DFT results

With PET-MAD-S 1.6 (machine-learned potential), we obtain for the point defect Br_Te in copper nickel telluride Cu3NiTe4 in P-43m, cubic (1 in 16) an energy of substitution of -0.48 eV. Calculations on Mo2STe3 in C2/m with GW (G0W0 from PBEsol) yield a calculated Eg^dir of 1.255 eV. Calculations on Ga2Al6P6BiSb in Cm with DFT-PBEsol yield a formation energy per atom of -0.31 eV per atom. With LAK, we obtain for the point defect As_Te in Cd3 Se3 Te1 Zn1 in R3m, rhombohedral (1 in 4) (remark: doubtful: it includes the strain energy of another functional's geometry) an energy of substitution of 1.74 eV. With BEEF-vdW, we obtain for the point defect Ge_In in Bi2Te3-type indium(III) telluride (1 in 14) a DOS near EF (about ±0.4 eV) of 0.387 states/eV per atom. With r2SCAN+rVV10, we obtain for the neutral point defect F_i in magnesium manganese sulfide Mg5MnS6 in C2/m, monoclinic (36-atom cell) a total spin moment per cell of 14 μB and a largest local spin magnetic moment μ_spin of 4.470 μB. Calculations on the (010) face of V-Mo-Ru compound V3Mo2Ru in Cmmm, orthorhombic (6.4 Å film) with DFT-PBEsol yield an E_surf of 3.07 J m-2. With DFT-r2SCAN, we obtain for the (001) face of strontium bismuth arsenide SrBiAs in Cmcm, orthorhombic (8.7 Å film) (remark: doubtful: the cells may differ in a second way, such as a distortion that only some of them made, so their differences needn't come from the stated change) a DOS near EF (about ±0.2 eV) of 0.358 states/eV per atom.